First-principles data

## InGa5AsP2Sb3 [Cm]
DFT (PBE) results
formation energy per atom: -0.22 eV/atom

## (11-20) ordered Ta0.5Nb0.5C surface [P-6m2], t_film = 3.7 Å
revPBE results
calculated VBM–CBM gap: 0.00 eV

## Pt3Ni5Si8 (platinum nickel silicide) [Pm], Si_i^×, 32-atom supercell, referenced to the pure elements
MACE-MPA-0 (machine-learned potential) results
defect formation enthalpy ΔH_f: 2.12 eV

## (111) vacancy-ordered double perovskite cesium chlorostannate surface, t_film = 11.9 Å
r2SCAN meta-GGA results
CBM depth below vacuum: 3.75 eV

## hexagonal Sc3In [P63/mmc], Pb substituting for In, 16.7% Pb
DFT (PBE) results
a: 6.447 angstrom
unit cell dimension c: 5.196 angstrom
mean distance between the dopant and its 12 nearest neighbours: 3.223 angstrom
per-atom volume change ΔV/V_0: 0.368 %

## TiTa2Nb3N6 [P3m1]
DFT-LDA results
D(E) averaged from about 0.4 eV below to about 0.4 eV above E_F: 0.310 states/eV per atom

## (010) Ti2VCN2 surface [Immm], t_film = 8.3 Å
DFT (PBEsol) results
calculated VBM–CBM gap: 0.00 eV

## (0001) 4H-germanium surface, slab thickness 20.0 Å, H-passivated
rSCAN results
CBM depth below vacuum: 4.28 eV

## CuInGeS4 [I-4], Cu_Ge^×, 35-atom supercell, referenced to the pure elements
SevenNet-l3i5+D3(BJ) (machine-learned potential) results
defect formation enthalpy ΔH_f: 2.17 eV

## Zr2SnPtS8 (zirconium tin platinum sulfide) [C2/m], atomically thin sheet, 1 monolayer
DFT-LDA results
IP: 6.49 eV

## zincblende Sn0.5Ge0.5, B_Sn, 1/16 substitution
SevenNet-0 (machine-learned potential) results
energy of substitution: 1.32 eV

## Li-Zr-Ta compound LiZrTa [P63/mmc]
optB86b-vdW results
D(E) averaged from about 0.2 eV below to about 0.2 eV above E_F: 1.482 states/eV per atom

## ordered Hf0.2Zr0.4Ti0.4N [C2/m], V_Ti^×, 30-atom supercell, referenced to the pure elements
PW91 results
remark: doubtful: it includes the strain energy of another functional's geometry
defect formation enthalpy ΔH_f: 2.53 eV

## (100) Si3GeSn2 surface [Imm2], slab thickness 4.1 Å, H-passivated
DFT (PBEsol) results
E_surf with the bulk solid and H2 molecules as reference states: 0.262 J/m²

## (11-20) Ge2Sn surface [P-3m1], slab thickness 4.3 Å, H-passivated
DFT (PBE) results
CBM depth below vacuum: 3.46 eV

## (100) alpha-potassium acid fluoride surface, t_film = 5.6 Å
DFT-LDA results
remark: doubtful: it includes the strain energy of another functional's geometry
γ_surf: 0.34 J/m²